MnSn2 (I4/mcm) / r2SCAN (remark: doubtful) / enthalpy of formation: 0.03 eV per atom; vs experiment: formation enthalpy -27.4 kJ/mol (tetragonal, 298 K)
D022 NbPd3 (I4/mmm) / SOGGA / density of electronic states g(E) within roughly 0.2 eV on either side of the Fermi level: 0.453 states/eV per atom / Fermi velocity averaged over the Fermi surface: 4.634 10⁵ m/s
MoNi<sub>2</sub>Si<sub>2</sub> (I4/mmm) / PBEsol / enthalpy of formation: -0.43 eV per atom
CeSn (Pm-3m) / HSE06 / enthalpy of formation: -1.02 eV per atom